First-principles data

At the ωB97M-V//ωB97X-D3(BJ) level, the pre-reaction complex for Mo(CO)₅ + SiF(OH)(OSiH₃)₂ → MoH(OSiF(OSiH₃)₂)(CO)₅ in the gas phase (singlet; second reactant: a molecular model of a silanol beside a fluoride; surface modeled: silica) (remark: not checked against measurements) shows a ΔH(298 K) relative to separated reactants of -84.8 kJ/mol.
According to r2SCAN-D4//ωB97X-D3(BJ), the post-reaction complex of the gas-phase protolysis HfF₄ + HI → HfF₃I + HF (singlet) (remark: not checked against measurements) has a ΔH(298 K) relative to separated reactants of -0.7 kJ/mol.
At the r2SCAN-D4//ωB97X-D3(BJ) level, the reactant complex of the gas-phase oxidative addition Ir(acac) + NH3 → IrH(acac)(NH2) (singlet; acac: acetylacetonate) (remark: not checked against measurements) shows a ΔH(298 K) relative to separated reactants of -169.6 kJ/mol.
According to PBE0-D3(BJ)//ωB97X-D3(BJ), an intermediate complex in the ligand exchange Rh(CH₂CHCH₂)₃ + AlH(CH₃)₂ → RhH(CH₂CHCH₂)₂ + Al(CH₂CHCH₂)(CH₃)₂ in the gas phase (singlet, with both the old and the new bonds) (remark: not checked against measurements) has a ΔH(298 K) relative to separated reactants of -100.4 kJ/mol.
At the ωB97M-V//ωB97X-D3(BJ) level, the Rh(CH₂CHCH₂)(CO)···H₂O precursor complex on the gas-phase oxidative-addition pathway to RhH(CH₂CHCH₂)(OH)(CO) (singlet) (remark: not checked against measurements) shows a ΔH(298 K) relative to separated reactants of -65.8 kJ/mol.
According to ωB97M-V//ωB97X-D3(BJ), the initial complex formed between MoCl₅ and H₂O₂ in the gas phase before protolytic cleavage to Mo(OOH)Cl₄ and HCl (doublet) (remark: not checked against measurements) has a ΔH(298 K) relative to separated reactants of -56.1 kJ/mol.
At the PBE0-D3(BJ)//ωB97X-D3(BJ) level, the gas-phase association complex of Al(CH₃)₃ and SiH(OSiH₃)₃ preceding formation of Al(Si(OSiH₃)₃)(CH₃)₂ with loss of CH₄ (singlet; second reactant: a molecular model of a hydride; surface modeled: silica) (remark: not checked against measurements) shows a ΔH(298 K) relative to separated reactants of -58.4 kJ/mol.
According to PW6B95-D3(BJ)//ωB97X-D3(BJ), the reactant complex of the gas-phase ligand exchange Rh(CH2CHCH2)(CO)2 + Al(CH3)3 → Rh(CH3)(CO)2 + Al(CH2CHCH2)(CH3)2 (singlet) (remark: not checked against measurements) has a ΔH(298 K) relative to separated reactants of -58.7 kJ/mol.
According to r2SCAN-D4//ωB97X-D3(BJ), the pre-reaction complex of the gas-phase insertion MoO₂F₂ + SiF₂ → MoO₂(SiF₃)F (singlet) (remark: not checked against measurements) has a ΔH(298 K) relative to separated reactants of -44.3 kJ/mol.
At the PBE0-D3(BJ)//ωB97X-D3(BJ) level, the post-reaction complex for the gas-phase ligand metathesis InF₃ + BH₃ → InHF₂ + BH₂F (singlet) (remark: not checked against measurements) shows a ΔH(298 K) relative to separated reactants of -237.2 kJ/mol.
According to PW6B95-D3(BJ)//ωB97X-D3(BJ), an intermediate of the gas-phase ligand exchange HfCl4 + Al(N(CH3)2)3 → Hf(N(CH3)2)Cl3 + Al(N(CH3)2)2Cl (singlet, with both the old and the new bonds) (remark: not checked against measurements) has a ΔH(298 K) relative to separated reactants of -200.9 kJ/mol.
According to ωB97M-V//ωB97X-D3(BJ), the reactant complex of the gas-phase abstraction CoCl2 + CH3 → CoCl + CH3Cl (triplet) (remark: not checked against measurements; spin-contaminated) has a ΔH(298 K) relative to separated reactants of -92.3 kJ/mol.
At the PBE0-D3(BJ)//ωB97X-D3(BJ) level, the reactant complex of the gas-phase reaction Hf(CH3O)3Cp + HOSiH2OSiH2OH → Hf(OSiH2OSiH2OH)(CH3O)2Cp + CH3OH (singlet; second reactant: a molecular model of a pair of neighbouring silanols; surface modeled: silica) (remark: not checked against measurements) shows a ΔH(298 K) relative to separated reactants of -70.8 kJ/mol.
At the r2SCAN-D4//ωB97X-D3(BJ) level, the pre-reaction complex for Mo(CO)₅ + B(OH)(OSiH₃)₂ → MoH(OB(OSiH₃)₂)(CO)₅ in the gas phase (singlet; second reactant: a molecular model of boron's hydroxyl; surface modeled: silica) (remark: not checked against measurements) shows a ΔH(298 K) relative to separated reactants of -74.2 kJ/mol.
At the PW6B95-D3(BJ)//ωB97X-D3(BJ) level, the product complex of the gas-phase ligand exchange Cu(iPr-amd) + AlCl3 → CuCl + Al(iPr-amd)Cl2 (singlet; iPr-amd: N,N'-diisopropylacetamidinate) (remark: not checked against measurements) shows a ΔH(298 K) relative to separated reactants of -308.0 kJ/mol.
According to PW6B95-D3(BJ)//ωB97X-D3(BJ), the reactant complex of the gas-phase reaction Si(CH3)3(N(CH3)2) + Si(OH)(OSiH3)3 → Si(CH3)3(OSi(OSiH3)3) + HN(CH3)2 (singlet; second reactant: a molecular model of a lone silanol; surface modeled: silica) (remark: not checked against measurements) has a ΔH(298 K) relative to separated reactants of -50.0 kJ/mol.
At the ωB97M-V//ωB97X-D3(BJ) level, the reactant complex of the gas-phase ligand exchange RhCl(CO)2 + Al(CH3)3 → Rh(CH3)(CO)2 + Al(CH3)2Cl (singlet) (remark: not checked against measurements) shows a ΔH(298 K) relative to separated reactants of -133.2 kJ/mol.
According to PW6B95-D3(BJ)//ωB97X-D3(BJ), an intermediate complex in the ligand exchange ScBr₃ + AlCl₃ → ScBr₂Cl + AlBrCl₂ in the gas phase (singlet, with both the old and the new bonds) (remark: not checked against measurements) has a ΔH(298 K) relative to separated reactants of -159.4 kJ/mol.
At the PW6B95-D3(BJ)//ωB97X-D3(BJ) level, the entrance-channel complex of the gas-phase RhF₆ + BH₃ → RhHF₅ + BH₂F exchange reaction (quartet) (remark: not checked against measurements) shows a ΔH(298 K) relative to separated reactants of -215.4 kJ/mol.
According to PW6B95-D3(BJ)//ωB97X-D3(BJ), the reactant complex of the gas-phase oxidative addition RhCl(CO) + SiH2Cl2 → Rh(SiH2Cl)Cl2(CO) (triplet) (remark: not checked against measurements) has a ΔH(298 K) relative to separated reactants of -42.8 kJ/mol.
According to r2SCAN-D4//ωB97X-D3(BJ), the product complex of the gas-phase reaction Al(CH3)3 + Si(NH2)4 → Al(CH3)2(NH2) + Si(CH3)(NH2)3 (singlet; second reactant: a molecular model of an amino group; surface modeled: silicon nitride) (remark: not checked against measurements) has a ΔH(298 K) relative to separated reactants of -129.1 kJ/mol.
According to r2SCAN-D4//ωB97X-D3(BJ), the gas-phase MoOF₄·Si(OH)(CH₃)(OSiH₃)₂ reactant adduct prior to conversion into Mo(OSi(CH₃)(OSiH₃)₂)(OH)F₄ (singlet; second reactant: a molecular model of a silanol beside a methyl; surface modeled: a low-k organosilicate) (remark: not checked against measurements) has a ΔH(298 K) relative to separated reactants of -74.7 kJ/mol.
At the PBE0-D3(BJ)//ωB97X-D3(BJ) level, the product complex of the gas-phase ligand exchange MoOF4 + BH3 → MoH(O)F3 + BH2F (singlet) (remark: not checked against measurements) shows a ΔH(298 K) relative to separated reactants of -57.9 kJ/mol.
At the PW6B95-D3(BJ)//ωB97X-D3(BJ) level, the prereactive complex (MoOF₄ + Si(OH)₂(OSiH₃)₂ → MoO(OSi(OH)(OSiH₃)₂)F₃ + HF, gas phase) (singlet; second reactant: a molecular model of a geminal silanol; surface modeled: silica) (remark: not checked against measurements) shows a ΔH(298 K) relative to separated reactants of -74.8 kJ/mol.
At the ωB97M-V//ωB97X-D3(BJ) level, the initial complex formed between MoCl₅ and HCOOH in the gas phase before protolytic cleavage to Mo(HCOO)Cl₄ and HCl (doublet) (remark: not checked against measurements) shows a ΔH(298 K) relative to separated reactants of -70.9 kJ/mol.
According to PBE0-D3(BJ)//ωB97X-D3(BJ), an intermediate of the gas-phase ligand exchange Ir(acac)(CO)2 + SiH3N(CH3)2 → Ir(N(CH3)2)(CO)2 + SiH3OC(CH3)(CHC(CH3)(O)) (singlet, with both the old and the new bonds; acac: acetylacetonate) (remark: not checked against measurements) has a ΔH(298 K) relative to separated reactants of 9.2 kJ/mol.
According to ωB97M-V//ωB97X-D3(BJ), the product complex of the gas-phase reaction CH3CH2OH + Si(OH)3(Si(OH)3) → SiH(OH)3 + Si(OH)3(OCH2CH3) (singlet; second reactant: a molecular model of an oxygen vacancy, which is an Si-Si bond; surface modeled: silica) (remark: not checked against measurements) has a ΔH(298 K) relative to separated reactants of -192.9 kJ/mol.
According to r2SCAN-D4//ωB97X-D3(BJ), the reactant complex of the gas-phase reaction Ru(C2H5)Cp(CO)2 + HOSiH2OSiH2OH → Ru(OSiH2OSiH2OH)Cp(CO)2 + C2H6 (singlet; second reactant: a molecular model of a pair of neighbouring silanols; surface modeled: silica) (remark: not checked against measurements) has a ΔH(298 K) relative to separated reactants of -27.2 kJ/mol.
According to PW6B95-D3(BJ)//ωB97X-D3(BJ), the reactant complex of the gas-phase reaction HfCpCl3 + Si(NH2)(OSiH3)3 → Hf(NH2)Cl3 + Si(OSiH3)3(cyclo[CHCHCHCHCH]) (singlet; second reactant: a molecular model of an amino group on oxide; surface modeled: silicon oxynitride) (remark: not checked against measurements) has a ΔH(298 K) relative to separated reactants of -65.9 kJ/mol.
At the ωB97M-V//ωB97X-D3(BJ) level, the post-reaction complex for the gas-phase ligand metathesis WCl₅ + AlI₃ → WCl₄I + AlClI₂ (doublet) (remark: not checked against measurements; strong spin-orbit coupling is left out) shows a ΔH(298 K) relative to separated reactants of -113.2 kJ/mol.
According to PW6B95-D3(BJ)//ωB97X-D3(BJ) (ωB97X-V for some structures), the reactant complex of the gas-phase oxygen transfer Ru(C6H6) + N2O → RuO(C6H6) + N2 (triplet) (remark: not checked against measurements) has a ΔH(298 K) relative to separated reactants of -65.5 kJ/mol.
According to ωB97M-V//ωB97X-D3(BJ), the post-reaction complex for the gas-phase ligand metathesis Ta(CH₃)₃Cl₂ + Al(CH₃)₃ → Ta(CH₃)₄Cl + Al(CH₃)₂Cl (singlet) (remark: not checked against measurements) has a ΔH(298 K) relative to separated reactants of -68.3 kJ/mol.